[r2SCAN] Al3 Ba4 Zn2 (No. 12): elastic constant (C46) = -1.5 GPa
[r2SCAN] Ag1 Ca1 In2 (No. 63): elastic constant (C44) = 38.0 GPa, elastic constant (C55) = 45.1 GPa, elastic constant (C66) = 19.2 GPa
[r2SCAN] Ga3 Mg3 Pd1 Si2 (No. 189): elastic constant (C11) = 141 GPa, elastic constant (C12) = 59.2 GPa, elastic constant (C13) = 56.6 GPa, elastic constant (C33) = 137 GPa, elastic constant (C44) = 40.6 GPa
[r2SCAN] Al1 Au1 Nb1 Zn1 (No. 47): elastic constant (C44) = 82.6 GPa, elastic constant (C55) = 87.5 GPa, elastic constant (C66) = 84.9 GPa